r2SCAN predicts that the (1 0 0) surface plane of MgZn$_{2}$S$_{2}$Se in Imm2 (slab thickness = 3.9 Å) has an ionization potential of 6.38 eV.
PBEsol gives the (1 0 0) surface plane of MgCdZn$_{3}$Te$_{5}$ in Imm2 (slab thickness = 4.4 Å) an ionization potential of 5.35 eV.
HISS predicts that the (1 0 0) surface plane of Cs$_{2}$ReFBr$_{5}$ in I4mm (slab thickness = 7.5 Å) (remark: not the ground state) has an ionization potential of 7.27 eV.
MS-PBEl gives a sheet of In3Ga3S2Te4 in Cm (1 layer) an ionization potential of 5.28 eV.
r2SCAN gives a freestanding sheet of ScBiTe$_{3}$ (remark: doubtful) an ionization potential of 6.20 eV.
WC gives the (11$\bar{2}$0) surface plane of AlB$_{3}$N$_{4}$ in R3m (slab thickness = 6.7 Å) an ionization potential of 5.38 eV.
r2SCAN+D3(BJ) gives the (0 0 1) surface plane of FrVTe$_{2}$ in C2/c (slab thickness = 8.5 Å) an ionization potential of 4.19 eV.
HSE06 gives the (11-20) surface of KIrSe2 in R-3m (11.6 Å film) an ionization potential of 4.02 eV.
LDA predicts that the (11-20) surface of Na2TiTeO6 in R-3 (5.4 Å film) has an ionization potential of 6.23 eV.
HISS gives the (0 1 0) surface plane of Li$_{3}$SbNi$_{2}$O$_{6}$ in C2/m (slab thickness = 13.4 Å) an ionization potential of 6.71 eV.
LDA gives the (0 1 0) surface plane of Bi$_{2}$InS$_{4}$Cl in C2/m (slab thickness = 5.8 Å) an ionization potential of 5.56 eV.
vdW-DF3-opt1 gives the (0 1 0) surface plane of Sc$_{2}$AlNbO$_{7}$ in Cm (slab thickness = 4.4 Å) an ionization potential of 5.79 eV.
LDA gives a freestanding sheet of Bi$_{2}$SbGaTe$_{6}$ in Pm (number of layers: 2) (remark: doubtful) an ionization potential of 5.02 eV.
HSE06 gives the (11$\bar{2}$0) surface plane of SrSn$_{2}$As$_{2}$ in R$\bar{3}$m (slab thickness = 8.4 Å) an ionization potential of 4.05 eV.
r2SCAN gives the (1 0 0) surface plane of ordered InP$_{0.6}$As$_{0.4}$ in C2 (slab thickness = 14.1 Å) an ionization potential of 4.63 eV.
r2SCAN+rVV10 predicts that a BaNiO2(100) slab in Cmcm (5.6 Å thick) has an ionization potential of 2.47 eV.
r2SCAN gives the (0 1 0) surface plane of ZrTiTe$_{3}$ in P2$_{1}$/m (slab thickness = 7.6 Å) an ionization potential of 4.72 eV.
HSEsol gives the (010) surface of Sc5GaN6 in C2/m (14.1 Å film) an ionization potential of 3.94 eV.
HSE06 gives the (1 0 0) surface plane of InGaSSe in Pmn2$_{1}$ (slab thickness = 11.7 Å) an ionization potential of 6.27 eV.
HSE06 predicts that the (100) surface of CuGa2AsTe2 in I-4m2 (8.3 Å film) has an ionization potential of 4.49 eV.
HLE16 predicts that the (110) surface of LiFeSi2O6 in C2/c (12.6 Å film) (remark: not the ground state) has an ionization potential of 9.05 eV.
HISS predicts that a (110) slab of ordered Cd$_{0.5}$Zn$_{0.5}$S (thickness ≈ 10 Å, indexed as {21-30} in the underlying hexagonal cell, O substituted for the outermost S) has an ionization potential of 7.13 eV.
r2SCAN predicts that the (0 0 1) surface plane of pseudobrookite Sc$_{2}$TiO$_{5}$ (slab thickness = 5.0 Å) has an ionization potential of 5.16 eV.
r2SCAN+rVV10 predicts that a sheet of CoC4N2H8O4 in C2/m (2 layers) has an ionization potential of 4.99 eV.
BEEF-vdW gives the (1 0 0) surface plane of CdVO$_{3}$ in Pnma (slab thickness = 21.4 Å) an ionization potential of 3.91 eV.
MS0 predicts that the (0 0 1) surface plane of K$_{2}$Ag$_{2}$GeSe$_{4}$ in Fddd (slab thickness = 10.7 Å) has an ionization potential of 4.97 eV.
r2SCAN+SOC predicts that the (1 0 0) surface plane of CsBi$_{2}$F$_{7}$ in Cmmm (slab thickness = 3.6 Å) has an ionization potential of 6.96 eV.
HISS predicts that the (11$\bar{2}$0) surface plane of hexagonal perovskite cesium vanadium trichloride (slab thickness = 10.8 Å) (remark: not the ground state) has an ionization potential of 5.63 eV.
LDA gives a freestanding sheet of ZrSSe in Pmn2$_{1}$ (number of layers: 3) (remark: doubtful) an ionization potential of 6.02 eV.
PBEsol gives the (0 1 0) surface plane of CsTlTeSe$_{2}$ in C2/m (slab thickness = 8.1 Å) an ionization potential of 3.90 eV.
HSE06 gives the (1 0 0) surface plane of rhodium(III) oxide in Pbcn (slab thickness = 10.8 Å) an ionization potential of 5.53 eV.
r2SCAN predicts that a (110) slab of cadmium oxide (about 11 Å thick, with zinc in place of the outermost cadmium) has an ionization potential of 5.92 eV.